Relaxed structures from a DFT study of Be on Si's site at the perfect screw dislocation in Si (Fd-3m)

They can include metastable forms and reference structures, such as a clean host or a free molecule. Learned potentials proposed many of the starting structures, and made any amorphous part.

The defect in the dipole's cell (BeSi575), relaxed in r2SCAN:
576
Lattice="20.3435 -18.8596 1.9249 19.8426 18.8596 -1.9245 0 0 15.3992" pbc="T T T"
Si 28.893 9.814 -0.954
Si 13.282 8.963 -0.69
Si 26.657 9.076 -0.734
Si 13.276 6.607 -0.626
Si 15.502 9.77 -0.554
Si 24.411 13.014 -0.578
Si 17.762 5.873 -0.463
Si 24.438 5.927 -0.533
Si 19.98 6.68 -0.452
Si 19.972 9.04 -0.496
Si 22.194 9.846 -0.538
Si 15.503 12.129 -0.522
Si 22.188 12.207 -0.488
Si 17.721 12.934 -0.447
Si 17.79 3.516 -0.322
Si 17.701 15.291 -0.315
Si 19.911 16.111 -0.296
Si 13.569 -0.458 0.048
Si 15.734 0.356 -0.031
Si 39.059 0.396 0.006
Si 19.85 18.466 -0.047
Si 5.593 0.45 0.077
Si 28.787 0.534 0.286
Si 24.653 -3.504 0.396
Si 13.507 -2.817 0.36
Si 5.48 2.796 0.356
Si 34.524 3.472 0.391
Si 26.87 -2.692 0.54
Si 32.307 2.647 0.513
Si 11.32 -3.704 0.644
Si 7.712 3.516 0.608
Si 11.311 -6.024 0.721
Si 7.703 5.891 0.704
Si 29.144 -6.67 0.839
Si 30.017 6.669 0.848
Si 30.026 9.029 0.922
Si 9.057 -6.686 1.044
Si 9.922 9.017 0.971
Si 9.919 6.653 1.051
Si 31.359 -5.903 1.185
Si 27.752 3.685 1.245
Si 27.764 6.004 1.171
Si 12.159 9.759 1.192
Si 25.546 9.851 1.238
Si 31.354 -3.528 1.28
Si 12.2 2.676 1.349
Si 14.407 5.841 1.344
Si 25.545 12.218 1.298
Si 6.763 -2.66 1.376
Si 16.629 6.641 1.437
Si 23.323 6.707 1.403
Si 16.624 9 1.387
Si 23.318 9.066 1.37
Si 18.845 9.805 1.429
Si 14.38 12.911 1.392
Si 4.544 -3.479 1.496
Si 33.584 -2.803 1.53
Si 25.567 2.793 1.528
Si 14.422 3.481 1.491
Si 21.104 5.902 1.479
Si 18.838 12.163 1.472
Si 21.055 12.971 1.46
Si 10.283 -0.55 1.603
Si 18.915 2.729 1.635
Si 21.127 3.542 1.614
Si 21.028 15.328 1.601
Si 33.475 -0.458 1.809
Si 25.501 0.432 1.84
Si 16.783 -0.442 1.95
Si 23.337 -0.387 1.916
Si 2.193 0.432 1.898
Si 12.404 0.351 1.882
Si 18.989 0.376 1.902
Si 35.698 0.362 1.909
Si 6.673 -0.333 2.024
Si 19.157 -16.107 2.181
Si 21.359 -15.272 2.195
Si 21.283 -3.558 2.206
Si 16.837 -2.799 2.183
Si 21.319 -12.905 2.302
Si 19.164 -9.135 2.293
Si 19.101 -6.762 2.338
Si 21.307 -5.919 2.34
Si 14.623 -3.598 2.291
Si 23.49 -2.731 2.255
Si 35.657 2.706 2.267
Si 4.355 3.589 2.282
Si 16.883 -12.212 2.369
Si 23.545 -12.121 2.408
Si 16.919 -9.849 2.439
Si 23.549 -9.758 2.408
Si 14.641 -5.955 2.421
Si 14.665 -13.024 2.469
Si 25.793 -6.627 2.513
Si 10.155 -2.774 2.511
Si 12.421 -9.096 2.625
Si 25.774 -8.982 2.585
Si 12.423 -6.746 2.632
Si 28.044 -3.495 2.583
Si 31.154 3.481 2.557
Si 28.028 -5.862 2.705
Si 8.808 2.871 2.655
Si 31.154 5.846 2.698
Si 28.805 0.56 2.808
Si 8.709 0.565 2.93
Si 28.895 9.828 2.901
Si 7.936 -5.866 3.034
Si 11.054 5.849 3.043
Si 32.508 -6.75 3.108
Si 28.907 2.865 3.085
Si 26.663 9.075 3.143
Si 7.945 -3.496 3.153
Si 30.25 -2.772 3.227
Si 11.057 3.483 3.183
Si 13.28 6.631 3.23
Si 26.663 6.716 3.157
Si 13.275 8.994 3.165
Si 24.439 5.932 3.326
Si 15.502 9.777 3.297
Si 22.191 9.839 3.309
Si 15.497 12.135 3.329
Si 24.408 13.004 3.26
Si 34.713 -3.592 3.447
Si 17.755 5.865 3.384
Si 19.975 6.674 3.394
Si 19.97 9.033 3.351
Si 22.187 12.199 3.358
Si 17.715 12.94 3.404
Si 36.924 -2.784 3.55
Si 3.393 -2.709 3.476
Si 15.563 2.692 3.471
Si 17.779 3.505 3.523
Si 24.456 3.575 3.453
Si 17.693 15.298 3.539
Si 22.246 2.764 3.56
Si 19.904 16.112 3.56
Si 26.771 -0.342 3.711
Si 3.239 -0.365 3.816
Si 36.875 -0.43 3.783
Si 15.606 0.347 3.826
Si 22.292 0.412 3.829
Si 39.079 0.391 3.832
Si 19.83 18.463 3.829
Si 13.379 -0.464 3.929
Si 20.104 -0.411 3.854
Si 5.405 0.445 3.895
Si 32.499 0.356 3.857
Si 22.487 -16.073 4.095
Si 18.028 -15.336 4.139
Si 17.957 -3.585 4.121
Si 20.166 -2.767 4.102
Si 30.381 -0.549 4.137
Si 17.987 -5.946 4.246
Si 24.639 -3.491 4.242
Si 13.492 -2.809 4.208
Si 5.467 2.805 4.208
Si 18.009 -12.977 4.277
Si 24.676 -12.915 4.328
Si 20.228 -12.164 4.263
Si 20.199 -9.8 4.295
Si 22.437 -9.028 4.345
Si 15.764 -6.736 4.335
Si 22.439 -6.666 4.295
Si 34.519 3.488 4.253
Si 13.54 -12.243 4.437
Si 15.762 -9.096 4.363
Si 24.66 -5.854 4.396
Si 26.857 -2.667 4.361
Si 32.298 2.679 4.392
Si 26.902 -12.142 4.508
Si 13.542 -9.89 4.509
Si 26.909 -9.787 4.519
Si 11.259 -3.529 4.458
Si 7.653 3.69 4.495
Si 11.27 -5.905 4.556
Si 7.663 6.009 4.569
Si 29.148 -6.685 4.693
Si 30.02 6.651 4.689
Si 29.139 -9.043 4.77
Si 9.928 9.026 4.824
Si 30.019 9.015 4.768
Si 9.052 -6.668 4.902
Si 9.917 6.668 4.897
Si 31.4 -6.023 5.02
Si 27.804 5.885 5.035
Si 31.414 -3.703 5.094
Si 27.812 3.51 5.131
Si 12.158 9.774 5.07
Si 25.53 9.875 5.086
Si 6.772 -2.691 5.196
Si 12.21 2.646 5.226
Si 14.406 5.828 5.191
Si 16.625 8.996 5.235
Si 23.312 9.068 5.22
Si 25.53 12.23 5.151
Si 4.549 -3.496 5.333
Si 14.43 3.463 5.344
Si 21.096 5.905 5.328
Si 16.629 6.635 5.287
Si 23.314 6.709 5.254
Si 18.847 9.803 5.277
Si 18.843 12.163 5.318
Si 14.382 12.912 5.252
Si 21.062 12.973 5.307
Si 33.598 -2.813 5.378
Si 25.581 2.786 5.379
Si 21.039 15.332 5.447
Si 8.688 0.534 5.452
Si 18.907 2.731 5.48
Si 21.117 3.548 5.46
Si 33.664 -0.454 5.691
Si 6.568 -0.366 5.73
Si 18.969 0.376 5.728
Si 25.691 0.441 5.657
Si 16.78 -0.443 5.753
Si 23.466 -0.376 5.758
Si 2.193 0.422 5.801
Si 35.828 0.362 5.767
Si 12.299 0.32 5.876
Si 19.163 -16.118 6.026
Si 21.373 -15.304 6.046
Si 16.828 -2.796 6.023
Si 14.616 -3.601 6.135
Si 21.293 -3.536 6.062
Si 23.507 -2.719 6.114
Si 35.676 2.703 6.109
Si 4.354 3.582 6.141
Si 21.347 -12.946 6.18
Si 16.885 -12.211 6.228
Si 19.107 -9.058 6.239
Si 19.096 -6.7 6.192
Si 21.317 -5.894 6.201
Si 14.663 -13.014 6.329
Si 23.568 -12.148 6.259
Si 16.881 -9.852 6.282
Si 23.56 -9.79 6.288
Si 14.636 -5.957 6.262
Si 12.407 -9.093 6.45
Si 25.789 -9.014 6.425
Si 12.411 -6.735 6.435
Si 25.786 -6.652 6.358
Si 28.01 -3.502 6.405
Si 8.816 2.757 6.362
Si 31.124 3.481 6.436
Si 28.011 -5.868 6.547
Si 10.164 -2.883 6.504
Si 31.137 5.851 6.557
Si 30.361 -0.58 6.658
Si 28.89 9.815 6.746
Si 10.264 -0.577 6.78
Si 7.919 -5.861 6.893
Si 30.258 -2.886 6.933
Si 11.037 5.844 6.886
Si 32.503 -6.73 7.006
Si 7.915 -3.495 7.031
Si 11.026 3.476 7.005
Si 26.654 6.727 6.959
Si 13.283 8.962 7.009
Si 26.655 9.076 6.966
Si 28.917 2.756 7.078
Si 13.276 6.606 7.074
Si 15.503 9.769 7.146
Si 24.412 13.013 7.122
Si 17.762 5.872 7.236
Si 24.438 5.928 7.167
Si 19.98 6.68 7.247
Si 19.972 9.039 7.204
Si 22.194 9.846 7.162
Si 15.504 12.128 7.178
Si 22.189 12.206 7.212
Si 34.709 -3.593 7.303
Si 3.413 -2.714 7.32
Si 15.579 2.7 7.33
Si 24.451 3.571 7.297
Si 17.722 12.933 7.252
Si 36.918 -2.783 7.41
Si 22.239 2.765 7.4
Si 17.79 3.516 7.377
Si 17.702 15.29 7.385
Si 19.911 16.108 7.404
Si 32.394 0.322 7.562
Si 22.289 0.411 7.633
Si 13.568 -0.457 7.747
Si 3.368 -0.369 7.677
Si 20.084 -0.408 7.682
Si 26.667 -0.372 7.705
Si 36.872 -0.432 7.683
Si 15.734 0.356 7.669
Si 39.06 0.39 7.707
Si 19.85 18.462 7.655
Si 5.593 0.448 7.778
Si 22.485 -16.083 7.962
Si 18.041 -15.335 7.985
Si 17.946 -3.57 7.972
Si 20.157 -2.759 7.95
Si 28.786 0.532 7.985
Si 18.014 -12.98 8.13
Si 20.233 -12.175 8.117
Si 17.971 -5.928 8.11
Si 24.647 -3.505 8.096
Si 13.506 -2.817 8.061
Si 5.48 2.793 8.061
Si 34.525 3.47 8.091
Si 24.683 -12.921 8.199
Si 20.22 -9.818 8.164
Si 15.755 -9.088 8.223
Si 22.444 -9.022 8.205
Si 15.751 -6.729 8.188
Si 22.438 -6.664 8.152
Si 24.661 -5.864 8.245
Si 26.867 -2.696 8.239
Si 32.307 2.647 8.212
Si 13.527 -12.232 8.292
Si 11.319 -3.703 8.344
Si 7.713 3.514 8.309
Si 26.9 -12.125 8.408
Si 13.526 -9.867 8.355
Si 26.904 -9.775 8.4
Si 11.31 -6.023 8.421
Si 7.703 5.889 8.408
Si 29.144 -6.671 8.539
Si 30.017 6.67 8.548
Si 29.141 -9.035 8.621
Si 30.023 9.029 8.623
Si 9.056 -6.685 8.743
Si 9.923 9.016 8.672
Si 9.92 6.652 8.752
Si 31.359 -5.904 8.885
Si 27.752 3.685 8.945
Si 27.764 6.005 8.871
Si 12.16 9.758 8.892
Si 25.546 9.851 8.939
Si 31.353 -3.529 8.98
Si 12.201 2.675 9.049
Si 14.407 5.84 9.044
Si 25.545 12.217 8.998
Si 6.763 -2.66 9.076
Si 16.63 6.641 9.137
Si 23.323 6.708 9.103
Si 16.625 8.999 9.087
Si 23.318 9.067 9.07
Si 18.845 9.805 9.129
Si 14.38 12.91 9.091
Si 4.544 -3.481 9.197
Si 33.584 -2.804 9.229
Si 25.567 2.794 9.227
Si 14.423 3.481 9.191
Si 21.104 5.903 9.179
Si 18.838 12.163 9.172
Si 21.056 12.971 9.16
Si 10.283 -0.549 9.303
Si 18.916 2.731 9.335
Si 21.127 3.544 9.313
Si 21.029 15.327 9.302
Si 33.474 -0.459 9.509
Si 25.502 0.434 9.54
Si 23.338 -0.383 9.616
Si 2.195 0.426 9.603
Si 12.404 0.351 9.582
Si 18.989 0.379 9.603
Si 35.697 0.361 9.609
Si 16.783 -0.437 9.652
Si 6.673 -0.334 9.726
Si 19.157 -16.117 9.884
Si 21.366 -15.298 9.902
Si 21.281 -3.545 9.909
Si 16.836 -2.791 9.888
Si 21.342 -12.942 10.043
Si 19.09 -6.705 10.044
Si 14.623 -3.595 9.992
Si 23.491 -2.726 9.957
Si 35.657 2.705 9.969
Si 4.353 3.586 9.987
Si 16.885 -12.221 10.081
Si 23.561 -12.141 10.115
Si 16.88 -9.86 10.135
Si 19.105 -9.064 10.091
Si 14.639 -5.951 10.128
Si 21.309 -5.9 10.056
Si 14.661 -13.025 10.17
Si 23.558 -9.782 10.154
Si 25.79 -6.627 10.217
Si 10.155 -2.773 10.212
Si 12.417 -9.094 10.329
Si 25.781 -8.982 10.285
Si 12.421 -6.745 10.334
Si 28.042 -3.496 10.283
Si 31.154 3.481 10.256
Si 28.027 -5.863 10.405
Si 8.808 2.871 10.356
Si 31.154 5.846 10.398
Si 28.805 0.56 10.507
Si 8.708 0.565 10.63
Si 28.896 9.828 10.603
Si 7.936 -5.865 10.735
Si 11.055 5.849 10.744
Si 32.509 -6.75 10.807
Si 28.907 2.866 10.784
Si 26.663 9.075 10.844
Si 7.945 -3.495 10.853
Si 30.249 -2.773 10.926
Si 11.058 3.482 10.883
Si 13.28 6.631 10.929
Si 26.663 6.717 10.857
Si 13.276 8.994 10.866
Si 24.439 5.932 11.026
Si 15.502 9.778 10.997
Si 22.191 9.839 11.009
Si 15.497 12.136 11.028
Si 24.408 13.003 10.961
Si 34.713 -3.592 11.147
Si 17.756 5.866 11.084
Si 19.975 6.674 11.094
Si 19.97 9.033 11.051
Si 22.187 12.199 11.059
Si 17.716 12.941 11.104
Si 36.924 -2.784 11.248
Si 3.394 -2.711 11.178
Si 15.563 2.693 11.172
Si 17.779 3.507 11.223
Si 24.456 3.576 11.152
Si 17.694 15.3 11.239
Si 22.246 2.766 11.259
Si 19.904 16.114 11.259
Si 26.771 -0.342 11.41
Si 3.239 -0.369 11.519
Si 36.875 -0.429 11.483
Si 15.607 0.349 11.529
Si 22.292 0.414 11.53
Si 39.079 0.392 11.531
Si 19.83 18.468 11.529
Si 13.38 -0.464 11.63
Si 20.104 -0.409 11.556
Si 5.404 0.445 11.597
Si 32.498 0.355 11.557
Si 22.487 -16.082 11.807
Si 18.029 -15.339 11.841
Si 17.957 -3.582 11.826
Si 20.166 -2.763 11.808
Si 30.38 -0.55 11.836
Si 24.64 -3.489 11.943
Si 13.493 -2.809 11.911
Si 5.465 2.804 11.912
Si 18.011 -12.981 11.991
Si 20.231 -12.167 11.98
Si 20.198 -9.803 12.038
Si 15.767 -6.736 12.039
Si 22.437 -6.663 12.007
Si 17.989 -5.94 11.976
Si 34.517 3.488 11.953
Si 24.673 -12.918 12.05
Si 13.542 -12.244 12.141
Si 15.769 -9.095 12.083
Si 22.434 -9.024 12.071
Si 24.659 -5.852 12.101
Si 26.858 -2.666 12.062
Si 32.298 2.679 12.091
Si 26.9 -12.144 12.212
Si 13.547 -9.89 12.208
Si 26.906 -9.789 12.226
Si 11.26 -3.529 12.159
Si 7.652 3.69 12.195
Si 11.27 -5.904 12.258
Si 7.662 6.009 12.274
Si 29.148 -6.686 12.394
Si 30.022 6.652 12.389
Si 29.137 -9.044 12.468
Si 9.926 9.026 12.524
Si 30.025 9.015 12.467
Si 9.052 -6.667 12.602
Si 9.916 6.668 12.597
Si 31.4 -6.024 12.719
Si 27.805 5.885 12.734
Si 31.413 -3.704 12.793
Si 27.813 3.51 12.83
Si 12.156 9.774 12.769
Si 25.531 9.874 12.786
Si 6.772 -2.692 12.897
Si 12.211 2.646 12.927
Si 14.406 5.829 12.892
Si 16.625 8.998 12.935
Si 23.312 9.068 12.921
Si 25.531 12.229 12.851
Si 4.55 -3.498 13.034
Si 14.431 3.465 13.044
Si 21.096 5.906 13.028
Si 16.629 6.636 12.987
Si 23.314 6.709 12.954
Si 18.847 9.804 12.977
Si 18.842 12.165 13.017
Si 14.382 12.912 12.951
Si 21.062 12.975 13.007
Si 33.597 -2.814 13.077
Si 25.581 2.786 13.078
Si 21.039 15.335 13.146
Si 8.688 0.534 13.152
Si 18.907 2.731 13.181
Si 21.117 3.548 13.16
Si 33.663 -0.455 13.39
Si 6.569 -0.367 13.43
Si 18.969 0.377 13.429
Si 25.691 0.44 13.357
Si 16.78 -0.445 13.455
Si 23.466 -0.377 13.457
Si 2.191 0.43 13.5
Si 35.826 0.361 13.466
Si 12.3 0.321 13.576
Si 19.165 -16.115 13.732
Si 21.368 -15.287 13.747
Si 16.831 -2.798 13.728
Si 14.618 -3.603 13.836
Si 21.294 -3.545 13.763
Si 23.506 -2.721 13.817
Si 35.675 2.702 13.81
Si 4.35 3.59 13.84
Si 21.322 -12.924 13.925
Si 16.887 -12.206 13.94
Si 19.107 -6.753 13.896
Si 21.312 -5.906 13.921
Si 14.669 -13.014 14.03
Si 23.549 -12.131 13.967
Si 16.929 -9.844 13.982
Si 23.543 -9.77 14.033
Si 19.177 -9.12 14.043
Si 14.642 -5.959 13.968
Si 25.777 -9.014 14.126
Si 12.415 -6.736 14.135
Si 25.788 -6.652 14.062
Si 28.012 -3.501 14.105
Si 8.817 2.758 14.062
Si 31.125 3.482 14.135
Si 12.415 -9.094 14.152
Si 28.011 -5.867 14.246
Si 10.165 -2.883 14.204
Si 31.139 5.851 14.256
Si 30.361 -0.58 14.357
Si 10.264 -0.577 14.48
Si 7.919 -5.861 14.593
Si 30.259 -2.886 14.633
Si 11.037 5.845 14.586
Si 32.503 -6.73 14.705
Si 7.916 -3.495 14.731
Si 11.026 3.477 14.704
Si 26.654 6.726 14.658
Si 28.918 2.757 14.777
Si 34.709 -3.592 15.002
Si 3.412 -2.711 15.018
Si 15.579 2.7 15.03
Si 24.451 3.57 14.997
Si 36.918 -2.781 15.109
Si 22.239 2.763 15.099
Si 32.394 0.322 15.261
Si 22.289 0.407 15.333
Si 3.368 -0.364 15.374
Si 20.084 -0.413 15.381
Si 26.669 -0.37 15.404
Si 36.873 -0.429 15.382
Si 22.48 -16.071 15.662
Si 18.033 -15.328 15.684
Si 17.951 -3.589 15.67
Si 20.158 -2.767 15.651
Si 18.044 -12.971 15.833
Si 20.201 -12.039 15.812
Si 22.458 -6.7 15.85
Si 17.99 -5.954 15.81
Si 24.673 -12.912 15.898
Be 20.236 -9.789 15.871
Si 15.778 -9.1 15.923
Si 22.318 -9.055 15.91
Si 15.762 -6.74 15.888
Si 24.658 -5.86 15.945
Si 13.529 -12.231 15.992
Si 26.893 -12.122 16.107
Si 13.542 -9.866 16.055
Si 26.9 -9.771 16.099
Si 29.138 -9.034 16.32
